Calculated properties

Task: estimate the MACE-MPA-0 (machine-learned potential) result for V4Ru8Ga3Si [No. 47].
Answer: bulk modulus 254 GPa

Task: estimate the SevenNet-l3i5 (machine-learned potential) result for neutral interstitial carbon (C_i) in Mg3Ni2Ga [No. 227] (24-site supercell, all Δμ = 0 relative to the elemental phases).
Answer: formation energy 1.89 eV

Q: What does r2SCAN+rVV10 give for the (100) surface of Au2Cu2SnBi [I4mm] (8.4 Å film)?
A: The surface energy is 1.03 J/m2.

Task: estimate the r²SCAN result for the (11-20) facet of ScInSe2 [No. 166] (thickness t = 3.9 Å).
Answer: calculated band gap 2.07 eV

Q: What does MACE-MPA-0 (machine-learned potential) give for the (100) facet of YTaN2O [No. 62] (thickness t = 11.4 Å)?
A: The surface energy is 1.35 J/m2.

Task: estimate the GGA-PBEsol result for YNiGe [No. 62].
Answer: density of states within about 0.4 eV of the Fermi level 0.574 states/eV per atom

Task: estimate the SG4 result for a substitutional aluminum impurity at the germanium site (Al_Ge) (site 3 of 6) in SnGe5 [No. 115] (1 out of 20).
Answer: density of states within about 0.4 eV of the Fermi level 0.158 states/eV per atom

Q: What does HISS give for the (110) surface of Ti2RuNiSb2 [I-42d] (8.5 Å film)?
A: The calculated band gap is 0.88 eV.

Q: What does PET-OMat-S (machine-learned potential) give for Ba2SiTeS3 [No. 9]?
A: The bulk modulus is 28 GPa.

Q: What does r²SCAN give for a neutral missing sulfur atom (V_S) (next to 2 In and 1 Sc) in a sheet of ScInS3 (20-atom simulation cell) (remark: doubtful)?
A: The electron affinity is 4.93 eV.

Q: What does GGA-PBEsol give for the (010) facet of RuCo4Ni [No. 38] (thickness t = 7.5 Å)?
A: The magnetic moment is 1.26 μB/atom.

Q: What does r²SCAN give for a neutral iron-on-platinum antisite (Fe_Pt) in Fe3PtPd2 [No. 47] (36-site supercell, all Δμ = 0 relative to the elemental phases)?
A: The formation energy is 1.03 eV.

Q: What does r²SCAN give for the (100) facet of MnPdP [No. 129] (thickness t = 9.1 Å)?
A: The density of states within about 0.2 eV of the Fermi level is 0.377 states/eV per atom, the spin polarisation near the Fermi level is -10.35 % and the largest spin moment on one atom is 3.776 μB.

Task: estimate the AM05 result for Ti2ZnN [P63/mmc].
Answer: density of states within about 0.4 eV of the Fermi level 0.549 states/eV per atom

Task: estimate the GGA-PBEsol result for the (11-20) facet of Ta3Ru4Al [No. 166] (thickness t = 8.7 Å).
Answer: surface energy 2.46 J/m2

Task: estimate the MS1 result for the (110) surface of Hf2TaRu [P4/mmm] (9.1 Å film).
Answer: work function 4.18 eV